r²SCAN+rVV10 gives HfO2:Nd (Pca2₁, 6.25% cation-site substitution, 1.56% of O sites vacant for charge balance) ((001) film, 0% biaxial strain, one Hf30Nd2O63 SQS) an average Bader charge of Nd of 2.20 e, an average Bader charge of Hf of 2.73 e and an average Bader charge of O of -1.37 e.